Simulation summary

SnCa4As (No. 123) / r2SCAN / EFG tensor eigenvalue V_zz for Ca -1.10 ×10²¹ V/m² / calcium electric field gradient (EFG) asymmetry parameter 0.68 / Ca quadrupolar coupling constant C_Q (absolute value) 1.09 MHz / max. NQR freq. (Ca) 0.222 MHz / EFG tensor eigenvalue V_zz for Sn 2.24 ×10²¹ V/m² / tin electric field gradient (EFG) asymmetry parameter 0.00
Pt2Y3Si2 (No. 63) / r2SCAN / EFG tensor eigenvalue V_zz for Si 2.55 ×10²¹ V/m² / silicon electric field gradient (EFG) asymmetry parameter 0.26
C19H13ClO2 (No. 4) / r2SCAN+rVV10 / EFG tensor eigenvalue V_zz for Cl 34.3 ×10²¹ V/m² / chlorine electric field gradient (EFG) asymmetry parameter 0.13 / Cl quadrupolar coupling constant C_Q (absolute value) 67.8 MHz / max. NQR freq. (Cl) 34.0 MHz
PbSe2 (Pa-3) / r2SCAN+rVV10 / EFG tensor eigenvalue V_zz for Pb 1.65 ×10²¹ V/m² / lead electric field gradient (EFG) asymmetry parameter 0.00 / EFG tensor eigenvalue V_zz for Se 50.2 ×10²¹ V/m² / selenium electric field gradient (EFG) asymmetry parameter 0.00
HfMnNaS4 (No. 8) / r2SCAN / EFG tensor eigenvalue V_zz for Na -0.70 ×10²¹ V/m² / sodium electric field gradient (EFG) asymmetry parameter 0.35 / Na quadrupolar coupling constant C_Q (absolute value) 1.77 MHz / max. NQR freq. (Na) 0.901 MHz / EFG tensor eigenvalue V_zz for Mn 2.11 ×10²¹ V/m² / manganese electric field gradient (EFG) asymmetry parameter 0.25
Bi2O3 (No. 137) / r2SCAN / EFG tensor eigenvalue V_zz for Bi -51.7 ×10²¹ V/m² / bismuth electric field gradient (EFG) asymmetry parameter 0.05 / Bi quadrupolar coupling constant C_Q (absolute value) 528 MHz / max. NQR freq. (Bi) 87.9 MHz
ScPb2CsBr8 (No. 2) / r2SCAN+rVV10 / EFG tensor eigenvalue V_zz for Cs -3.86 ×10²¹ V/m² / cesium electric field gradient (EFG) asymmetry parameter 0.77 / Cs quadrupolar coupling constant C_Q (absolute value) 0.320 MHz / max. NQR freq. (Cs) 0.064 MHz / EFG tensor eigenvalue V_zz for Pb -10.6 ×10²¹ V/m² / lead electric field gradient (EFG) asymmetry parameter 0.60
RuAgRbCl6 (No. 5) / r2SCAN+rVV10 / EFG tensor eigenvalue V_zz for Ag -2.69 ×10²¹ V/m² / silver electric field gradient (EFG) asymmetry parameter 0.22 / EFG tensor eigenvalue V_zz for Ru 16.9 ×10²¹ V/m² / ruthenium electric field gradient (EFG) asymmetry parameter 0.86 / Ru quadrupolar coupling constant C_Q (absolute value) 188 MHz / max. NQR freq. (Ru) 50.9 MHz
InRh2P (No. 59) / r2SCAN / EFG tensor eigenvalue V_zz for P 2.52 ×10²¹ V/m² / phosphorus electric field gradient (EFG) asymmetry parameter 0.17
Al2NiY2 (No. 71) / r2SCAN / EFG tensor eigenvalue V_zz for Al -1.45 ×10²¹ V/m² / aluminum electric field gradient (EFG) asymmetry parameter 0.81 / Al quadrupolar coupling constant C_Q (absolute value) 5.14 MHz / max. NQR freq. (Al) 1.40 MHz
SnGa2In5 (No. 2) / r2SCAN / EFG tensor eigenvalue V_zz for Ga -4.99 ×10²¹ V/m² / gallium electric field gradient (EFG) asymmetry parameter 0.48 / Ga quadrupolar coupling constant C_Q (absolute value) 20.6 MHz / max. NQR freq. (Ga) 10.7 MHz / EFG tensor eigenvalue V_zz for Sn -9.37 ×10²¹ V/m² / tin electric field gradient (EFG) asymmetry parameter 0.10
FeCaTl2Cl6 (No. 14) / r2SCAN+U+rVV10 / EFG tensor eigenvalue V_zz for Fe 19.6 ×10²¹ V/m² / iron electric field gradient (EFG) asymmetry parameter 0.03
Rb2Na3I5 (C2/m) / r2SCAN+rVV10 / EFG tensor eigenvalue V_zz for Rb -0.59 ×10²¹ V/m² / rubidium electric field gradient (EFG) asymmetry parameter 0.08 / Rb quadrupolar coupling constant C_Q (absolute value) 1.92 MHz / max. NQR freq. (Rb) 0.959 MHz
AuCuCs2F8 (No. 71) / r2SCAN+U / EFG tensor eigenvalue V_zz for Cs -5.83 ×10²¹ V/m² / cesium electric field gradient (EFG) asymmetry parameter 0.55 / Cs quadrupolar coupling constant C_Q (absolute value) 0.483 MHz / max. NQR freq. (Cs) 0.100 MHz / EFG tensor eigenvalue V_zz for Cu -22.3 ×10²¹ V/m² / copper electric field gradient (EFG) asymmetry parameter 0.03
MgCe2Rb2S6 (No. 12) / r2SCAN+rVV10 / EFG tensor eigenvalue V_zz for Rb -5.99 ×10²¹ V/m² / rubidium electric field gradient (EFG) asymmetry parameter 0.07 / Rb quadrupolar coupling constant C_Q (absolute value) 19.3 MHz / max. NQR freq. (Rb) 9.68 MHz / EFG tensor eigenvalue V_zz for Ce 8.75 ×10²¹ V/m² / cerium electric field gradient (EFG) asymmetry parameter 0.06
AcPd4H6 (P1) / r2SCAN / EFG tensor eigenvalue V_zz for Ac 27.6 ×10²¹ V/m² / actinium electric field gradient (EFG) asymmetry parameter 0.39
Ga3Pd2RuSc3 (No. 189) / r2SCAN / EFG tensor eigenvalue V_zz for Ga 5.62 ×10²¹ V/m² / gallium electric field gradient (EFG) asymmetry parameter 0.31 / Ga quadrupolar coupling constant C_Q (absolute value) 23.3 MHz / max. NQR freq. (Ga) 11.8 MHz
Nb3ScS6 (No. 182) / r2SCAN / EFG tensor eigenvalue V_zz for Sc -3.50 ×10²¹ V/m² / scandium electric field gradient (EFG) asymmetry parameter 0.00 / Sc quadrupolar coupling constant C_Q (absolute value) 18.6 MHz / max. NQR freq. (Sc) 3.99 MHz / EFG tensor eigenvalue V_zz for S 2.06 ×10²¹ V/m² / sulfur electric field gradient (EFG) asymmetry parameter 0.71
Ba2TeS (No. 59) / r2SCAN+rVV10 / EFG tensor eigenvalue V_zz for Te 2.83 ×10²¹ V/m² / tellurium electric field gradient (EFG) asymmetry parameter 0.46 / EFG tensor eigenvalue V_zz for S 1.42 ×10²¹ V/m² / sulfur electric field gradient (EFG) asymmetry parameter 0.37 / S quadrupolar coupling constant C_Q (absolute value) 2.38 MHz / max. NQR freq. (S) 1.22 MHz
Mg2CaLi2Si2 (No. 166) / r2SCAN / EFG tensor eigenvalue V_zz for Si 1.50 ×10²¹ V/m² / silicon electric field gradient (EFG) asymmetry parameter 0.00
NiMgCaH4 (No. 198) / r2SCAN / EFG tensor eigenvalue V_zz for Ca 3.88 ×10²¹ V/m² / calcium electric field gradient (EFG) asymmetry parameter 0.00 / Ca quadrupolar coupling constant C_Q (absolute value) 3.82 MHz / max. NQR freq. (Ca) 0.819 MHz / EFG tensor eigenvalue V_zz for Mg 2.78 ×10²¹ V/m² / magnesium electric field gradient (EFG) asymmetry parameter 0.00
GaInRh2Ba (No. 129) / r2SCAN / EFG tensor eigenvalue V_zz for Ba -0.06 ×10²¹ V/m² / barium electric field gradient (EFG) asymmetry parameter 0.00 / Ba quadrupolar coupling constant C_Q (absolute value) 0.358 MHz / max. NQR freq. (Ba) 0.179 MHz / EFG tensor eigenvalue V_zz for In -0.52 ×10²¹ V/m² / indium electric field gradient (EFG) asymmetry parameter 0.00
C13H12N4O9S (No. 2) / r2SCAN+rVV10 / EFG tensor eigenvalue V_zz for S 2.65 ×10²¹ V/m² / sulfur electric field gradient (EFG) asymmetry parameter 0.53 / S quadrupolar coupling constant C_Q (absolute value) 4.44 MHz / max. NQR freq. (S) 2.32 MHz
PuNiPb2O8 (No. 65) / r2SCAN+U / EFG tensor eigenvalue V_zz for Pb 25.9 ×10²¹ V/m² / lead electric field gradient (EFG) asymmetry parameter 0.55 / EFG tensor eigenvalue V_zz for Ni 2.06 ×10²¹ V/m² / nickel electric field gradient (EFG) asymmetry parameter 0.65 / Ni quadrupolar coupling constant C_Q (absolute value) 8.07 MHz / max. NQR freq. (Ni) 4.31 MHz